Computed values

formula	space group	functional	elastic Debye temperature [K]
cubic Nb1 Ti2 Zn1	Fm-3m	DFT (PBEsol)	326.1